clean (100)-oriented MgO surface, C atom (bonded to 3 H and C; one of 4 alike) of intact adsorbed SiH2(NEt2)2, adsorbed at a surface density of 0.57 × 10¹⁴ per cm² by r²SCAN on r²SCAN+rVV10 geometries -> ground-state Bader charge of C 0.00 e, final-state Bader charge of C, including the core-hole charge -1.10 e, Bader electrons gained by the adsorbate upon core-hole creation (overestimates the charge transfer) 0.10, range (max − min) of C 1s shifts over like atoms in the initial-state approximation 0.07 eV